First-principles data

In5AlP4Sb2 (P3m1), +0.75% uniaxial strain along [1-100]
functional: HSE
theoretical band gap: 0.00 eV